formula  symmetry  case  method  remark  result
substitutional aluminum at the Hf site in the 180° polarization domain wall lying on (010) in Pca2_1 Hf0.5Zr0.5O2  -  with the tetragonal pattern reversed and the polar layers in register, which is locally Pbca, cations ordered in planes that alternate along c, charge -1, defect at (0, 0, 0) of the non-polar parent's cell, one defect per 53 Å² of wall  r2SCAN+rVV10  -  d_min(Al) at the lowest-energy domain-wall site 1.84 angstrom; Al Bader charge at the energetically favored wall site 2.59 e; min. Al bond length (preferred domain) 1.84 angstrom; Q_B(Al), lower-energy domain 2.59 e
free-standing 2H-MoTe2 monolayer with Ta at the Mo site  -  -  rev-vdW-DF2  such values missed their lab check  (0/-) CTL above the VBM 0.35 eV; (0/-) CTL below the CBM 0.76 eV; vacuum-referenced (0/-1) charge transition level -4.73 eV
surface-hydroxylated m-HfO2(-111) (2.3 OH_t and 2.3 OH_br per nm²)  -  O atom (bonded to C) of intact adsorbed W(CO)6, coverage 0.76 per nm²  HSE06 ΔSCF on r2SCAN+rVV10 geometries  its lab check passed, but had no case like this; a bond of the surface opens  oxygen 1s ionisation energy referred to the adsorbate-free surface's vacuum level after calibration against a single measured line 537.93 eV; O 1s relative binding energy (substrate line set to zero) 2.73 eV
formation of Ru(NH2)2(CO)3 from Ru(CO)3 and N2H4 by gas-phase oxidative addition  -  -  ωB97M-V//ωB97X-D3(BJ)  this method missed its lab check on transition metals' reaction enthalpies  ΔH_r(T = 298 K) -231.8 kJ mol⁻¹; Gibbs free energy change for the reaction at 100 °C and 1 bar -167.7 kJ mol⁻¹; Gibbs free energy change for the reaction at 200 °C and 1 bar -150.6 kJ mol⁻¹; Gibbs free energy change for the reaction at 300 °C and 1 bar -134.0 kJ mol⁻¹; Gibbs free energy change for the reaction at 400 °C and 1 bar -117.6 kJ mol⁻¹
polar orthorhombic (Pca21) ZrO2 with Ce on 6.25% of the cation sites  -  (111) film at +3% biaxial strain, one quasi-random Zr30Ce2O64 cell, single domain, axis 1 the long one and 3 along the polarization as counted from fluorite  DFT (r2SCAN)  not checked against measurements; the polar phase is strongly distorted  d33,f along the film normal 4.46 pm/V
system of two uncharged Sc atoms in free space  -  lowest electronic state found, head-on collision, by centre-of-mass energy  scalar-relativistic Hartree-Fock  not checked against measurements  distance of closest approach at 3000 eV 0.3212 angstrom
substrate-free Hf0.5Zr0.5O2 film with a thickness of 12 cation layers, cut parallel to the (011) plane of the polar Pca21 crystal  -  polar axis c, Hf and Zr in alternate planes, with 1 × (OH⁻ added on the positive face and H⁺ added on the negative face) per 37 Å² cell  r2SCAN+rVV10  not checked against measurements  mean Bader charge of the cations in cation layer 1 from the face the polarization points toward 2.62 e; mean Bader charge of the cations in cation layer 2 from the face the polarization points toward 2.65 e; mean Bader charge of the cations in cation layer 3 from the face the polarization points toward 2.66 e; mean Bader charge of the cations in cation layer 4 from the face the polarization points toward 2.67 e; mean Bader charge of the cations in cation layer 5 from the face the polarization points toward 2.67 e; mean Bader charge of the cations in cation layer 6 from the face the polarization points toward 2.67 e
a-SiO2 with an OH site density of 4.1 sites/nm²  -  tricarbonyl(trimethylenemethane)ruthenium adsorbed on a full inhibitor layer of acetic acid (bound by AcOH + OH* → C2H3O2* + H2O; 3.4 per nm²), less one molecule per cell,, 1.45 nm² cell  transition-state theory on ωB97M-V//r2SCAN+rVV10  not checked against measurements; one patch of a glass that a learned potential made; the slab has a lower form; with estimated vibrations  Arrhenius E_des for intact molecular desorption at 250 °C 0.58 eV; log10(k_des/s⁻¹) for molecular desorption at 150 °C 10.6; log10(k_des/s⁻¹) for molecular desorption at 250 °C 12.0; log10(k_des/s⁻¹) for molecular desorption at 350 °C 12.9
the gas-phase ion-pair formation e⁻ + Si(SiH3)Cl2 → Si(SiH3)Cl⁺ + Cl⁻ + e⁻  -  -  B2GP-PLYP-D3(BJ)//ωB97X-D3(BJ)  not checked against measurements  thermochemical threshold at 0 K 8.12 eV
monoclinic P21/c Hf0.5Zr0.5O2 with 6.25% cation-site Er doping and 1.56% of O sites vacant for charge compensation  -  clamped to the polar phase's (001) plane at 0% biaxial strain, in its own lowest orientation, one quasi-random Hf15Zr15Er2O63 cell  r2SCAN+rVV10  not checked against measurements  shortest cell edge in the pseudocubic setting 5.054 angstrom; length of the middle pseudocubic axis 5.261 angstrom; longest pseudocubic lattice parameter 5.293 angstrom
Mg-doped wurtzite ZnO with Mg on 16.7% of cation sites  -  (0001) film at +3% biaxial strain, one quasi-random Zn40Mg8O48 cell  DFT (LDA)  not checked against measurements  c-axis longitudinal speed of sound under open-circuit conditions 6.05 km/s
a-WO3 with 4.1 OH/nm² (W native oxide model)  -  reaction O-H* + Hf(MeCp)2Me(OMe) → O-Hf(MeCp)2(OMe)* + CH4 (Hf(MeCp)2Me(OMe) = methoxo(methyl)bis(methylcyclopentadienyl)hafnium), 1.46 nm² cell  r2SCAN+rVV10  not checked against measurements; one patch of a glass that a learned potential made  energy of the adsorbed products relative to the separated reactants -3.27 eV; ΔE, separated reactants → separated products -3.03 eV; desorption energy of the gaseous by-product 0.25 eV
wurtzite aluminum nitride  P63mc, #186  aluminum monovacancy, charge 0, spin 3/2, about C3v symmetry, nucleus: N with 4 Al at 1.88 to 1.90 Å, 2.94 Å from the atom with the most spin, mean of 6 alike  r2SCAN on HSE06 geometries  in a test radical the isotropic part was over 25% off the all-electron value  isotropic ¹⁴N hfcc 1.15 MHz; axial part b of the ¹⁴N hyperfine interaction (A∥ = a_iso + 2b) 0.68 MHz
clean Mo(110)  -  N atom (in C6H18N3Ti; bonded to 2 C and Ti, and to Mo of the surface; one of 2 alike) of the adsorbed product of the step Ti(NMe2)4 → Ti(NMe2)3* + NMe2*, coverage 0.89 per nm²  r2SCAN ΔSCF on r2SCAN+rVV10 geometries  its lab check passed, but had no case like this; the product may have lower forms  N 1s BE (vs. E_F, one-point calibration to experiment) 398.55 eV
ferroelectric orthorhombic (Pca2_1) Hf0.75Zr0.25O2 with 1.56% uncompensated oxygen vacancies (per O site)  -  stress-free, one quasi-random Hf24Zr8O63 cell, uniform polarization reversal with oxygen crossing the cation planes, through Pbcm  DFT-PBEsol  the same calculation in r2SCAN+rVV10 missed its lab check; real films switch at far lower fields  ideal coercive field from the steepest point of the switching energy profile, forward 16.9 MV/cm; intrinsic switching field from the maximum slope of the energy path, backward 17.2 MV/cm
AlMe3 adsorbed on hydroxylated wurtzite ZnO(0001), with 5.6 bridging OH per nm²  -  coverage 0.92 per nm², reacted: split into AlC2H6 (on O) and CH3 (on Zn), 1 Al-C bond opened  RPBE-D3//r2SCAN+rVV10  not checked against measurements; the slab has an unscreened polarization field; counts from the monomer, though the vapour can be largely dimers; other products may be lower  reactive chemisorption energy, gas-phase reference (negative = exothermic) -3.29 eV